Calculated properties

Crystal  System  Theory  Remark  Charge state stable for all Fermi levels in the Si band gap [e]
regular Si-Si bond with added H and OH near the interface of SiO2 on Si(001) (model 3)  1.6 angstroms inside the silicon from interface 1  TASK  one site in one model; shallow levels aren't counted; a lower structure may be missing; its depth differs with its charge  0.00